Simulation summary

Crystal; Space group; System; Method; Remark; Result; experimental value
NiPtSi2; Pmc21; -; TM; -; D(E) averaged from about 0.2 eV below to about 0.2 eV above EF 0.229 states/eV per atom; -
V6ZrHfGe4; Amm2; (001) biaxial strain, ε = -1.2%; MACE-MPA-0 (machine-learned potential); -; cell volume per atom 15.4 Å^3/atom; -
Mg4Te2I3Br; Cm; -; HSE06+D3(BJ); -; calculated Eg 2.23 eV; -
C6H8N3S5Re; P-1; -; rVV10; -; effective mass of electrons 3.21 m₀; -
Co2NiSn; P4/mmm; -; PBEsol; doubtful: it relaxed to a cell whose proportions differ from the given one's by over 8%; cell volume per atom 12.4 Å^3/atom; -
CdZnRh8Mg6; Cmmm; -; r²SCAN; -; D(E) averaged from about 0.4 eV below to about 0.4 eV above EF 0.722 states/eV per atom; -
FeSeO; P21/c; -; PBEsol+DMFT; doubtful: the result may owe much to the strain of another method's geometry; maximum long-time d-shell magnetic moment in the paramagnetic phase 0.158 Bohr magnetons; -
Ru3Co2Rh3; Pmm2; -; PBEsol; -; net magnetic moment μ 0.26 μ_B/atom; -
ZrAgScSe4; Imma; -; PET-OMat-S (machine-learned potential); -; "GH 17.91 GPa; modulus of elasticity (Hill average) 48.81 GPa; isotropic Poisson ratio (VRH) 0.362; polycrystalline P-wave velocity 4.004 km/s; speed of sound (shear waves, polycrystal) 1.861 km/s; θD^el 211.5 K"; -
Al4GaCo5; P4/mmm; -; LAK; doubtful: it includes the strain energy of another functional's geometry; ΔHf -0.34 eV atom⁻¹; -
Ti2Si2MoC5; P3m1; -; HSE12s; -; calculated Eg 0.00 eV; -
Ni2La3S6; I4/mmm; -; vdW-DF3-opt2; -; D(E) averaged from about 0.4 eV below to about 0.4 eV above EF 0.570 states/eV per atom; -
CrW2Se4Te2; P3m1; at 8 GPa; GW (G₀W₀@r2SCAN); -; calculated smallest direct gap 0.951 eV; -
beta-mercury(II) sulfide; F-43m; -; r2SCAN+D3(BJ); -; "GH 13.88 GPa; modulus of elasticity (Hill average) 38.71 GPa; ΔE (vs. P3221 phase) 33.70 meV atom⁻¹; isotropic Poisson ratio (VRH) 0.394; polycrystalline P-wave velocity 3.256 km/s; speed of sound (shear waves, polycrystal) 1.361 km/s"; HgS (cinnabar, P3121): longitudinal speed of sound = 2.4 km/s, transverse speed of sound = 1.27 km/s
CrZn2O4; C2/c; fixed Zn2WO4 cell; PBEsol; -; maximum site-projected spin moment 1.714 Bohr magnetons; -
In3Ga2P5; I-4m2; -; MACE-MPA-0 (machine-learned potential); -; "C44 44.23 GPa; isotropic Poisson ratio (VRH) 0.296; empirically predicted hardness HV 5.197 GPa; polycrystalline P-wave velocity 5.218 km/s; speed of sound (shear waves, polycrystal) 2.810 km/s; θD^el 322.3 K"; -
Pt3Nb2S6Se4; P3m1; -; rev-vdW-DF2; -; D(E) averaged from about 0.4 eV below to about 0.4 eV above EF 0.339 states/eV per atom; -
iron monoaluminide (FeAl); Pm-3m; [001]–[110] shear strain: +1.5%; PBEsol+DMFT; -; "maximum long-time d-shell magnetic moment in the paramagnetic phase 0.588 Bohr magnetons; max. d-shell μ_inst 1.730 Bohr magnetons; quasiparticle mass renormalisation 1.732"; -
Fe3Nb; Pm-3m; -; PBEsol; -; "D(E) averaged from about 0.2 eV below to about 0.2 eV above EF 1.082 states/eV per atom; mean Fermi speed 3.472 10⁵ m/s; spin polarization near the Fermi level -37.16 %; GH 88.62 GPa; modulus of elasticity (Hill average) 236.1 GPa; C11 295.3 GPa"; -
In7As3Sb4; R3; -; r²SCAN; -; "crystallographic density Dx 5.582 g/cm³; average nearest-neighbor distance 2.714 angstrom; lattice parameter a 11.90 angstrom; c-axis lattice parameter 11.03 angstrom; mean In-site bond distance (CN = 4) 2.758 angstrom"; -
C20Cl14N4; P-1; at 3 GPa; rVV10; -; hole conductivity effective mass (directional harmonic mean) 3.538 m₀; -
Al4SrBaO8; P1; -; HSE06; doubtful: it includes the strain energy of another functional's geometry; ΔHf -3.20 eV atom⁻¹; -
Nb2TaBa4LiO12; I4/mmm; -; evGW@r2SCAN; -; calculated Eg 4.72 eV; -
RhLaSi2; Cmcm; -; PBEsol; -; ΔHf -0.99 eV atom⁻¹; -
Al4Ni3Co; P4/mmm; -; PET-OMat-S (machine-learned potential); -; ΔHf -0.63 eV atom⁻¹; -
RbCsTeSe; P3m1; -; PBEsol+D3(BJ); -; hole conductivity effective mass (directional harmonic mean) 1.854 m₀; -
YScCSe; P63mc; -; PET-OMAD-S (machine-learned potential); -; "GH 74.17 GPa; modulus of elasticity (Hill average) 180.7 GPa; C11 193.6 GPa; C12 56.38 GPa; C13 62.83 GPa; C33 213.1 GPa"; -
dicobalt triselenide (Co2Se3); R-3; -; PET-OMat-S (machine-learned potential); -; ΔHf -0.28 eV atom⁻¹; -
Mo4Ru3Al; Pmmm; on the lattice of Ti4Ru3Al; rMS-RPBEl; -; D(E) averaged from about 0.2 eV below to about 0.2 eV above EF 1.344 states/eV per atom; -
VTaO5; Pmc21; -; HSE06; -; calculated Eg 2.99 eV; -
Ga2CdZnSc4; P4/mmm; -; SevenNet-0 (machine-learned potential); without LO-TO splitting; highest Γ-point phonon frequency 171 cm⁻¹; -
In5Ag2; C2/m; -; PET-OMat-S (machine-learned potential); -; cell volume per atom 24.1 Å^3/atom; -